First-principles data

amorphous InGaO_x (In/Ga = 2/1), In atom (neighbours O at 2.12, 2.14, 2.15, 2.20, 2.21 and 2.22 Å; nearest metal Ga at 3.15 Å; 2.69 Å from the defect) at interstitial H (charge +1; as a hydroxyl; nearest metals In at 2.5 Å, In at 2.7 Å, Ga at 2.7 Å, In at 2.7 Å and In at 2.9 Å)
functional: LAK on r²SCAN geometries
remark: such values missed their lab check, which had only other elements; a learned potential made the glass; the sign means little, as η is near 1
¹¹⁵In quadrupole coupling C_Q (eQV_zz/h): -140 MHz
quadrupole asymmetry parameter η: 0.97

amorphous InZnO_x (In/Zn = 5/1), In atom (bonded to 5 O; 3.44 Å from the defect) at an O vacancy (charge +2; the missing O was bonded to 3 In; nearest metals In at 2.5 Å, In at 2.6 Å, In at 2.6 Å, In at 3.4 Å and In at 3.4 Å)
functional: HSE06 on r²SCAN geometries
remark: such values missed their lab check, which had only other elements; a learned potential made the glass
¹¹⁵In quadrupole coupling C_Q (eQV_zz/h): -306 MHz